Computed values

Crystal; Symmetry; Functional; Workfunction [eV]
Ti3MoGa2(01-12) slab; No. 164; DFT (PBEsol); 4.5